First-principles data

| Crystal | System | Functional | Maximum Cl-Sn-N angle [deg] |
|---|---|---|---|
| gaseous SnCl3(NHtBu)⁻ | doublet, anion of: (tert-butylamido)trichlorotin | ωB97X-D3(BJ) | 105 |